formula & symmetry & functional & result \\
\hline
Rb3Ce2PaS6 & C2/m & r2SCAN+rVV10 & spontaneous magnetization 0.13 T; spin polarization of the density of states at the Fermi level 87 % \\
Sc3MnGa3 & C2/m & DFT-r2SCAN & spontaneous magnetization 0.25 T; spin polarization of the density of states at the Fermi level -10 % \\
Ti10BBi6 & P-31m & DFT-r2SCAN & spontaneous magnetization 0.069 T; spin polarization of the density of states at the Fermi level -26 % \\
C6H13Cl3CoN2 & P21 & r2SCAN+rVV10 & spontaneous magnetization 0.14 T \\